Computed values

r2SCAN+U run on FeOCl (Cm) finished: calculated minimum direct band gap = 1.82 eV
HSE06+D3 run on WCsOF₅ (I4mm) finished: calculated minimum direct band gap = 6.04 eV, crystallographic density D_x = 3.12 g cm⁻³, E_compound − E_competing phases = 53 meV/atom
HSE06 run on SnCs₂I₂Cl₂ (Fmm2) finished: calculated minimum direct band gap = 2.12 eV; vs experiment: SnCs2I2Cl2 (I4/mmm): band gap = 2.62 eV
HSE06 run on BaLa2ZrO6 (R-3) finished: calculated minimum direct band gap = 5.48 eV